{"compound": "free-standing Hf0.5Zr0.5O2 slab (parent phase: tetragonal P42/nmc, orientation: (101), cation layers: 6)", "system": "indexed on a 3.6 × 3.6 × 5.2 Å cell, Hf and Zr in alternate planes, with 2 H2O taken up on each face, doped with 2 La for Hf and 1 O vacancy per 45 Å² cell, dopants in the outermost cation layer at the face with the higher vacuum level before doping", "method": "r2SCAN+rVV10", "remark": "not checked against measurements; includes a lasting rearrangement of the host", "E_sol (from h-La2O3, releasing m-HfO2) [eV per La]": -0.644}